tetragonal MnFeNi6 (#123) / PBE / magnetic moment per atom: 1.23 μB per atom
tetragonal Pb2ZrRuO6 (#123) / AM05 (remark: doubtful) / magnetic moment per atom: 0.08 μB per atom